DFT results

Formula & Symmetry & Theory & Static ε$_r$ & experiment \\
\hline
Cs$_2$Pd$_3$S$_4$ & Fmmm, No. 69 & r2SCAN+rVV10 & 9 & Cs2Pd3S4 (C2/m): static permittivity = 8 (approximate value) \\